According to DFT-r2SCAN, Ga6Cu4Ca (P-6m2) has a ρλ along the worst axis of 16.2 ×10⁻¹⁶ Ω m².